Calculated properties

compound; symmetry; method; magnetization M [μB per atom]
SrHg₂; P6/mmm, #191; r2SCAN+rVV10; 0.00